KAuI4O12 (P1), Sn substituting for I (site 3 of 4), 8.33% Sn
functional: r2SCAN meta-GGA
net spin magnetisation per cell: 1 μ_B
max. atomic spin moment m$_s$: 0.325 μ_B